First-principles data

HfN2O6F2 (P-3m1) | rVV10 | formation energy: -0.99 eV per atom
orthorhombic Ag2Te (No. 19) | DFT-r2SCAN | formation energy: -0.09 eV per atom [experiment: Ag2Te (monoclinic, P21/c): formation enthalpy -36 kJ/mol (298 K)]